First-principles data

a-InGaZnO (In:Ga:Zn = 1:1:2), O atom (of a hydroxyl; neighbours In at 2.17 Å (which has 5 O), Zn at 2.26 Å (6 O), In at 2.27 Å (5 O); H at 0.971 Å; 0.97 Å from the defect) at interstitial H (charge +1; as a hydroxyl; nearest metals In at 2.5 Å, In at 2.6 Å, Zn at 2.7 Å, In at 2.8 Å and Zn at 2.8 Å), convolved with a 1 eV broadening function, energies calibrated on the observed peak of ZnO
functional: r²SCAN with a full core hole
remark: not checked against measurements; a learned potential made the glass
oxygen K-edge photoabsorption cross section at peak 1 of 2: 1.16 Mb
cross section at the 2nd of 2 maxima in the O K-edge NEXAFS: 1.07 Mb